First-principles data

Compound & Space group & Case & Method & Remark & Result \\
\hline
reaction [SrCl(H₂O)₇]⁺ ⇌ [SrCl(OH)(H₂O)₅] + H₂O + H⁺ in aqueous solution & - & - & ωB97M-V/SMD//B3LYP-D4 with 12 explicit outer waters & this method missed its lab check; the method's mean absolute error on like measurements is 1.6 log units & pKa (25 °C) 15.4; standard Gibbs energy of reaction (ΔrG°) at 25 °C 87.6 kJ mol⁻¹ \\
In-Ga-Zn oxide (amorphous, 1:3:6 metal atomic ratio) & - & O atom (neighbours Ga at 1.79 Å (which has 3 O), Zn at 1.91 Å (4 O), Zn at 1.94 Å (4 O); 3.23 Å from the defect) at an O vacancy (charge +1; the missing O was bonded to 1 Ga and 2 Zn; nearest metals Ga at 1.6 Å, Zn at 1.7 Å, Zn at 2.6 Å, Ga at 3.0 Å and Zn at 3.7 Å) & HSE06 on r²SCAN geometries & a learned potential made the glass; this form is never the stable one in HSE06 & integrated s spin density within the atom's PAW sphere 0.003 electrons; p contribution to the atom's net spin in its projector augmented-wave (PAW) sphere 0.062 electrons \\
neutral Zr atom interacting with a neutral Bi atom in vacuum & - & lowest electronic state found, spin-unrestricted & scalar-relativistic r²SCAN & - & excess of α over β electrons at an interatomic distance of 1.5 Å 3; excess of α over β electrons at an interatomic distance of 1.6 Å 3; excess of α over β electrons at an interatomic distance of 1.8 Å 3; excess of α over β electrons at an interatomic distance of 2 Å 3; excess of α over β electrons at an interatomic distance of 2.2 Å 1; excess of α over β electrons at an interatomic distance of 2.4 Å 1 \\
wurtzite GaN with Sc on 41.7% of the cation sites & - & stress-free, one quasi-random Ga28Sc20N48 cell & r²SCAN+rVV10 & - & a 3.333 Å; c 5.182 Å \\
Ti_n (n = 2) on O-precovered Ru(0001) (¼ ML O in hcp hollows, 2×2 periodicity) & - & lowest form found, including any reaction with the surface & r²SCAN+rVV10 & this method missed its lab check; it reacts with the surface, and a lower structure may well be missing; the slab's magnetism may be an artefact & Eb/n relative to isolated adatoms (positive = attractive) 1.04 eV; formation energy per metal atom (reference: bulk metal) -2.46 eV; per-atom atomisation energy of the adsorbed cluster into gas-phase atoms, leaving the clean slab 7.33 eV \\
m-HfO₂(1̄11) with surface hydroxyls present as bridging OH (2.3 nm⁻²) and terminal OH (2.3 nm⁻²) & - & reaction HfCl4 → HfCl3* + Cl*, 1.31 nm² cell, gas at 10 Pa & transition-state theory on HSE06-D3(BJ)//r²SCAN+rVV10 & r2SCAN+rVV10 missed its lab check on sticking probabilities; a higher saddle may lie on the way; other bonds change too & log10 of the rate constant from the adsorbed state in s⁻¹ at 250 °C 8.8 \\
gallium arsenide & - & substitutional vanadium impurity at the gallium site, net spin 2 μB at charge 0 and 3 μB at charge -1 & HISS & such values missed their lab check & lattice relaxation energy in charge state 0, starting from the relaxed structure of charge state -1 0.19 eV; HR factor, q = 0, starting at the q = -1 geometry 12; ħω_eff, charge state q = 0, along the 0/-1 configuration coordinate 15 meV; lattice relaxation energy in charge state -1, starting from the relaxed structure of charge state 0 0.18 eV; HR factor, q = -1, starting at the q = 0 geometry 11; ħω_eff, charge state q = -1, along the 0/-1 configuration coordinate 15 meV \\
the reaction SiOCH(CH2N(CH3)2)(CH3)* → dmap* + Si* on Ni/Si-terminated NiSi(010) (axes b < a < c) & - & dmap: 1-dimethylamino-2-propoxide & rev-vdW-DF2 & not checked against measurements & ΔE_rxn (species adsorbed separately) -0.28 eV \\
native oxide of Co metal (wurtzite CoO(0001) model, 5.7 bridging OH groups per nm²) & - & reaction [C4H9S]* + MoCl5 → Cl* + [C4H9S]MoCl4 at a full inhibitor layer of butanethiol (bound by BuSH + OH* → C4H9S* + H2O; 5.7 per nm²), 1.40 nm² cell, gas at 10 Pa & transition-state theory on HSE06-D3(BJ)//r²SCAN+rVV10 & not checked against measurements; a higher saddle may lie on the way; from a constrained structure, not a true saddle; in the adsorbed product the ligand only bridges to the surface; its electronic state is in doubt; other bonds change too; the separated products may be too high; with estimated vibrations & lg(r_net / s⁻¹) per site, competing pathways excluded, T = 250 °C -15.1; lg(r_net / s⁻¹) per site, competing pathways excluded, T = 400 °C -11.8; lg(r_net / s⁻¹) per site, competing pathways excluded, T = 550 °C -9.7 \\
surface-fluorinated α-Al₂O₃(0001), 15.3 F nm⁻² & - & ligand transfer F* + HCOOH → HCOO* + HF, which hands HCOO to a top Al atom (originally bonded to 3 O and 3 F), 1.37 nm² cell & r²SCAN+rVV10 & not checked against measurements; the ligand ends on another atom & energy of the separated products relative to the separated reactants 0.69 eV \\
neutral In atom interacting with a neutral Re atom in vacuum & - & lowest electronic state found, spin-unrestricted & scalar-relativistic ωB97M-V & unlike r2SCAN's & excess of α over β electrons at an interatomic distance of 0.9 Å 0.00; excess of α over β electrons at an interatomic distance of 1.2 Å 0.00 \\
H interstitial in amorphous In-Ga-Zn-O (In:Ga:Zn = 10:1:1) & - & 177-atom sample no. 4, Fermi level at the conduction band minimum, against ½H2 & HISS & a learned potential made the glass; the activation energy is too high, to judge by measurements & E_form,min + E_mig (long-range), charge +1 0.21 eV \\
atomic phosphorus adsorbed on Si-terminated Mo₃Si(110) & - & - & rev-vdW-DF2 & - & total net Bader charge summed over the adsorbate atoms -0.66 e; ΔWF on adsorption, 1.35 nm² per adsorbate 0.14 eV; highest unscaled harmonic adsorbate frequency ω_max 319 1/cm \\
Hf₀.₅Zr₀.₅O₂:Ce (Pca2₁, Ce on 6.25% of cation sites) & - & (001) film at -1% biaxial strain, one quasi-random Hf15Zr15Ce2O64 cell, single domain, axis 1 the long one and 3 along the polarization as counted from fluorite & LDA & not checked against measurements & e33 -1.43 C m⁻²; e31 -0.85 C m⁻²; e32 -1.54 C m⁻²; e15 -0.02 C m⁻²; e24 0.82 C m⁻² \\
gaseous P(NH2) & - & name: amidophosphorus & ωB97X-D3(BJ) & a ground state's spin is unsure & internuclear separation R(P–N) 1.691 Å \\
La- and F-doped o-ZrO₂ (Pca2₁), La on 3.12% of cation sites and F on 1.56% of anion sites & - & stress-free, one quasi-random Zr31LaO63F cell & PBEsol & not checked against measurements & a 5.273 Å; lattice constant b 5.072 Å; c 5.095 Å \\
180° wall with an (100) wall plane in the polar o-phase (Pca2_1) of Hf₀.₇₅Zr₀.₂₅O₂ & - & with the tetragonal pattern reversed and the polar layers in register, cations ordered with one Zr in each 12-atom cell & r²SCAN+rVV10 & - & lav(Hf), domain interior 2.144 Å; lav(Zr), domain interior 2.159 Å; Zr mean bond length (domain wall) 2.184 Å; Hf mean bond length (domain wall) 2.151 Å; mean bond length lav of Hf at the top of the barrier to domain-wall motion 2.145 Å; mean bond length lav of Zr at the top of the barrier to domain-wall motion 2.159 Å \\
monoclinic HfO₂, space group P21/c, doped with scandium (12.5% of cation sites) and containing 3.12% compensating oxygen vacancies & - & clamped to the polar phase's (111) plane at +2% biaxial strain, in its own lowest orientation, one quasi-random Hf28Sc4O62 cell & r²SCAN & not checked against measurements & theoretical band gap (counting any defect levels) 4.14 eV \\
non-crystalline In-Ga oxide of metal composition In:Ga = 1:2 & - & In atom (bonded to 6 O; 2.55 Å from the defect) at interstitial H (charge +1; as a hydroxyl; nearest metals Ga at 2.3 Å, In at 2.5 Å, Ga at 2.7 Å, Ga at 2.8 Å and In at 3.1 Å) & r²SCAN & such values missed their lab check, which had only other elements; a learned potential made the glass & ¹¹⁵In quadrupolar coupling constant C_Q 162 MHz; electric field gradient asymmetry parameter 0.54 \\
neutral Ne atom interacting with a neutral Ta atom in vacuum & - & lowest electronic state found, relative to the separate atoms & scalar-relativistic Hartree-Fock & not checked against measurements; lacks spin-orbit coupling, which matters here & energy relative to the separated atoms at R = 1.4 Å 14.75 eV; energy relative to the separated atoms at R = 1.5 Å 9.714 eV; energy relative to the separated atoms at R = 1.6 Å 6.492 eV; energy relative to the separated atoms at R = 1.8 Å 2.910 eV; energy relative to the separated atoms at R = 2 Å 1.428 eV; energy relative to the separated atoms at R = 2.2 Å 0.826 eV \\
wurtzite AlN with Zn on 8.33% of the cation sites and Hf on 8.33% of the cation sites & - & (0001) film at -2% biaxial strain, one quasi-random Al40Zn4Hf4N48 cell, single domain & r²SCAN+rVV10 & not checked against measurements & C11 393 GPa; C12 170 GPa; C13 122 GPa; C33 376 GPa; C44 96 GPa \\
reaction Rh(cod)(Cp)* + O* → Rh(cyclo[CH2CH2CHCHCH2CHCHCH])(Cp)* + OH* on Rh(111) precovered with 7.6 O per nm² & - & 1.57 nm² cell, cod: 1,5-cyclooctadiene & rev-vdW-DF2 & this method missed its lab check on clean surfaces' barriers; the layer rearranges into a higher form than its reference, and a lower one may exist; the search may have missed a lower arrangement of the layer & ETS − EIS, with the reactants adsorbed separately as the initial state 0.79 eV \\
N on O's site in amorphous Ga-Zn oxide (Ga:Zn = 1:2) & - & at an O site originally bonded to Ga at 1.83 Å, Ga at 1.85 Å, Zn at 1.99 Å & HSE06 (relaxed in HSE06) & a learned potential made the glass; not checked against measurements, and a related check on crystals missed; one site in one model & transition level ε(+1/0) measured down from the CBM 1.59 eV; transition level ε(0/-1) measured down from the CBM 1.51 eV; transition level ε(+1/-1) measured from the VBM 1.24 eV; transition level ε(+1/0) measured from the VBM 1.20 eV; transition level ε(0/-1) measured from the VBM 1.28 eV \\
AuCu3-type YIn₃ & - & r2SCAN structure & r²SCAN+SOC & - & ρ₀λ product (constant mean free path approximation) 11.4 ×10⁻¹⁶ Ω m² \\
isolated Cu adatom on Mo(110) with a 0.5 ML (2×1) overlayer of O occupying threefold hollow sites & - & unreacted with the surface & PBEsol & the same calculation in r2SCAN+rVV10 missed its lab check & E_bind vs. free atom (> 0 if bound) 3.01 eV \\
tmeda adsorbed on Al/Co-terminated CoAl(110) & - & tmeda: tetramethylethylenediamine & optB88-vdW//rev-vdW-DF2 & the same calculation in rev-vdW-DF2 missed its lab check & Ead (negative = bound) -1.49 eV; E_form (ref. CH₄(g), NH₃(g), H₂(g)) 4.22 eV \\
Si (Fd-3m) with Te on 3.12% of the Si sites (1.5×10²¹ cm⁻³) & - & periodic array of neutral dopants, at the undoped r2SCAN lattice, no spin-orbit coupling & r²SCAN & the same calculation in HSE06 missed its lab check & theoretical Δ(EC − EV) of the pristine host with the same density n of jellium-compensated electrons -0.032 eV; electron effective mass from the plasma frequency (undoped host in jellium, same n) 0.370 mₑ; unscreened plasma energy Ep of the undoped host with an equal conduction-electron density on a uniform positive background 3.40 eV \\
gaseous Re(NMe2) & - & name: (dimethylamido)rhenium & B2GP-PLYP-D3(BJ)//ωB97X-D3(BJ) & not checked against measurements; a ground state's spin is unsure & ionization energy (adiabatic) 6.76 eV \\
La3TlC & Pm-3m & r2SCAN structure & r²SCAN+SOC + Boltzmann transport with a constant mean free path & not checked against measurements & transverse orbital magnetoresistance Δρ/ρ at Bλ = 100 T nm (averaged over three axes) 3.8 %; transverse orbital magnetoresistance Δρ/ρ at Bλ = 1000 T nm (averaged over three axes) 80 %; longitudinal orbital magnetoresistance Δρ/ρ at Bℓ = 100 T nm, averaged over three axes 1.6 %; longitudinal orbital magnetoresistance Δρ/ρ at Bℓ = 1000 T nm, averaged over three axes 16 % \\
a free-standing (110) film of 8 cation layers cut from polar orthorhombic (Pca21) Hf0.5Zr0.5O2 & - & polar axis c, Hf and Zr in alternate planes, at +3% biaxial strain, bare & r²SCAN+rVV10 & not checked against measurements; the k-mesh can miss a band edge & ionization energy averaged over both surfaces 6.12 eV; mean of the top- and bottom-surface EAs 1.94 eV; theoretical band gap (counting any surface states) 4.19 eV \\
gas-phase ion-pair formation e⁻ + CoMe(CO)3 → CoMe(CO)2⁻ + CO⁺ + e⁻ & - & - & ωB97M-V//ωB97X-D3(BJ) & not checked against measurements; the double hybrid and the other functionals disagree; a ground state's spin is unsure; spin-contaminated & thermochemical threshold at 0 K 13.90 eV \\
In-Ga-Zn oxide (amorphous, 2:1:2 metal atomic ratio) & - & O atom (bonded to 1 Ga and 3 Zn; 2.71 Å from the defect) at an O vacancy holding two H (charge +2; as one H on metal and a hydroxyl; the missing O was bonded to 1 In, 1 Ga and 2 Zn; nearest metals Zn at 1.8 Å, Zn at 2.0 Å, Ga at 2.2 Å, In at 2.9 Å and Zn at 3.3 Å) & LAK on r²SCAN geometries & such values missed their lab check; a learned potential made the glass & ¹⁷O quadrupolar coupling constant C_Q -3.56 MHz \\